Simulation summary

Compound; Space group; System; Functional; Remark; Result
RbNaRuO₄; P2₁/m, #11; -; DFT-r2SCAN; -; "absolute value of the nuclear quadrupole coupling constant of sodium 1.30 MHz; highest zero-field quadrupole resonance frequency of the Na nuclei 0.723 MHz; electric field gradient V_zz at Ru -2.44 ×10²¹ V/m²; asymmetry parameter η of the Ru EFG tensor 0.79; absolute value of the nuclear quadrupole coupling constant of ruthenium 27.2 MHz; highest zero-field quadrupole resonance frequency of the Ru nuclei 7.44 MHz"
La₃IrC₄; C2/m, #12; Ir-193 Moessbauer spectrometry; DFT-r2SCAN; -; Ir Mössbauer isomer shift with respect to iridium metal 1.90 mm/s
Eu4AsSe3; I4/mmm; -; r2SCAN+rVV10; -; "E_F-referenced center of mass of the occupied As 4p partial DOS -1.51 eV; number of electrons in occupied 4p states per Se atom 4.6; E_F-referenced center of mass of the occupied Se 4p partial DOS -3.21 eV"
LiInGaI3; P21/m; -; r2SCAN+rVV10; -; "number of electrons in occupied 5s states per In atom 1.9; mean energy of the filled indium 5s states measured from the valence band edge -3.19 eV; number of electrons in occupied 5p states per In atom 1.0; number of electrons in occupied 4s states per Ga atom 1.9; mean energy of the filled gallium 4s states measured from the valence band edge -3.77 eV; number of electrons in occupied 4p states per Ga atom 1.1"
Y₃Mg₂Au₄; Amm2, #38; -; DFT-r2SCAN; -; "absorption cross section per unit volume of a small sphere in water from 400 to 700 nm 26 μm²/μm³; absorption cross section per unit volume of a small sphere in water from 700 to 1350 nm 6.1 μm²/μm³"
CuNpF₆; I4/m, #87; -; DFT-HSE06; -; computed smallest valence-to-conduction band separation at the same k-point 3.69 eV
PuZn₂P₂; P3̄m1, #164; -; DFT-r2SCAN; -; "average atomic basin volume of plutonium from Bader analysis 21.2 Å^3; average atomic basin volume of zinc from Bader analysis 13.5 Å^3; average atomic basin volume of phosphorus from Bader analysis 22.9 Å^3"
SrIr₄Ge₆; I4̄2m, #121; -; DFT-r2SCAN; -; "NN Ir–Ge separation 2.40 Å; NN Sr–Ir separation 3.13 Å"
Na2PdH2F8; C2/m; -; DFT-HSE06; -; "computed smallest valence-to-conduction band separation at the same k-point 4.35 eV; computed band gap including spin-orbit coupling 4.32 eV"
Tl2SrBr4; C2/m; -; DFT-HSE06; -; "computed smallest valence-to-conduction band separation at the same k-point 3.99 eV; computed band gap including spin-orbit coupling 3.74 eV; computed smallest direct gap including spin–orbit coupling (SOC) 3.74 eV"
Ca3Th2ZrP6; C2/m; -; DFT-HSE06; -; computed E_gap 0.45 eV
Nd₆Mg₂₃C; Fm3̄m, #225; -; DFT-r2SCAN; metallic, and in good metals electrons carry most of the heat; "Pugh's ductility index (B/G) 1.64; longitudinal sound velocity v_L 4.91 km s⁻¹; shear sound velocity 2.85 km s⁻¹; mean acoustic wave velocity 3.16 km s⁻¹; Debye temperature θ_D 323 K; glass limit of κ_lat 0.69 W/(m·K)"
Nb₆MoRh; I4/mmm, #139; -; DFT-r2SCAN; -; "colour parameter L* 83; CIELAB a* 1; CIE b* 4; colour coordinate C* (CIELAB) 4"
CaMg₄Au₂; P4₂/mnm, #136; -; DFT-r2SCAN; -; "electric field gradient V_zz at Ca 0.55 ×10²¹ V/m²; asymmetry parameter η of the Ca EFG tensor 0.06; absolute value of the nuclear quadrupole coupling constant of calcium 0.547 MHz; highest zero-field quadrupole resonance frequency of the Ca nuclei 0.117 MHz; electric field gradient V_zz at Mg 1.20 ×10²¹ V/m²; asymmetry parameter η of the Mg EFG tensor 0.54"
Hf2Rh2In; P4/mbm; -; DFT-r2SCAN; -; "absorption cross section per unit volume of a small sphere in water from 400 to 700 nm 14 μm²/μm³; absorption cross section per unit volume of a small sphere in water from 700 to 1350 nm 5.4 μm²/μm³"
CoRu₂B₂; P4/mbm, #127; -; DFT-r2SCAN; -; magnetization M 0.00 μ_B/atom
Ba₂SrWO₆; C2/m, #12; -; DFT-r2SCAN; -; K_0 114 GPa
Zr₆CuZn₅; Immm, #71; -; DFT-r2SCAN; -; ⟨ε_2^inter⟩ (800–2500 nm) 30
Sc₈Fe₂Ag; Imm2, #44; -; DFT-r2SCAN; -; atomic volume 20.9 Å³ per atom
CaMnPdGe2; I-4m2; -; DFT-r2SCAN; -; atomic volume 18.6 Å³ per atom
Pt₂CdGe; Pmmn, #59; -; DFT-r2SCAN; -; "PDOS(E_F) of platinum 5d orbitals per eV per atom of Pt 0.17; PDOS(E_F) of cadmium 4d orbitals per eV per atom of Cd 0.008; PDOS(E_F) of germanium 4s orbitals per eV per atom of Ge 0.076; PDOS(E_F) of germanium 4p orbitals per eV per atom of Ge 0.33"
Sr₆CoRu₂O₁₂; C2/m, #12; -; r2SCAN+U; -; "electric field gradient V_zz at Co -10.3 ×10²¹ V/m²; asymmetry parameter η of the Co EFG tensor 0.38; absolute value of the nuclear quadrupole coupling constant of cobalt 105 MHz; highest zero-field quadrupole resonance frequency of the Co nuclei 22.2 MHz; electric field gradient V_zz at Ru 1.43 ×10²¹ V/m²; asymmetry parameter η of the Ru EFG tensor 0.40"
CsLaMnTe3; Cmcm; -; r2SCAN+rVV10; -; "NN Mn–Te separation 2.71 Å; NN La–Te separation 3.20 Å; NN Cs–Te separation 3.82 Å"
Rb₄TlNp₃Se₈; R3̄m, #166; -; r2SCAN+rVV10; -; "average atomic basin volume of rubidium from Bader analysis 28.9 Å^3; average atomic basin volume of thallium from Bader analysis 27.0 Å^3; average atomic basin volume of neptunium from Bader analysis 22.0 Å^3; average atomic basin volume of selenium from Bader analysis 37.8 Å^3"
CsDyCdSe₃; Cmcm, #63; -; r2SCAN+rVV10 shifted to the HSE06 gap; -; "n(0) 2.32; optical permittivity ε_opt 5.36; n(589 nm) 2.46; birefringence in the long-wavelength limit 0.125; birefringence (λ = 589 nm) 0.162; V-number 12"
Er₃Ag₃Ga₈; Immm, #71; -; DFT-r2SCAN; -; "imaginary dielectric function ε_2 (interband only) at 0.5 eV 51; imaginary dielectric function ε_2 (interband only) at 0.75 eV 39; imaginary dielectric function ε_2 (interband only) at 1 eV 38; imaginary dielectric function ε_2 (interband only) at 1.25 eV 36; imaginary dielectric function ε_2 (interband only) at 1.5 eV 35; imaginary dielectric function ε_2 (interband only) at 2 eV 33"
ZnSiAsP; I2₁2₁2₁, #24; -; DFT-r2SCAN; -; "hole effective mass along [001] 0.39 mₑ; m_h* (∥ a) 0.42 mₑ; hole effective mass along the b axis 0.47 mₑ"
MgNiZn₁₁; C2/m, #12; -; DFT-r2SCAN; -; "R at λ = 450 nm 72 %; R at λ = 550 nm 68 %; R at λ = 633 nm 71 %; R at λ = 650 nm 72 %"
Hf₄MnZn₃; P4/mmm, #123; -; DFT-r2SCAN; -; "absorption cross section per unit volume of a small sphere in water from 400 to 700 nm 11 μm²/μm³; absorption cross section per unit volume of a small sphere in water from 700 to 1350 nm 3.8 μm²/μm³"
Ba4AlBi8; Pmm2; -; r2SCAN+rVV10; -; "PDOS(E_F) of barium 5d orbitals per eV per atom of Ba 0.26; PDOS(E_F) of aluminum 3p orbitals per eV per atom of Al 0.21; PDOS(E_F) of bismuth 6s orbitals per eV per atom of Bi 0.039; PDOS(E_F) of bismuth 6p orbitals per eV per atom of Bi 0.48"
Sc₄Sb₃S; Cmmm, #65; -; DFT-r2SCAN; -; "C11 136 GPa; C12 27.0 GPa; C13 63.4 GPa; C22 175 GPa; C23 28.9 GPa; C33 129 GPa"
SrIrAl₃; Imma, #74; -; DFT-r2SCAN; -; g(E_F) 0.27 per eV per atom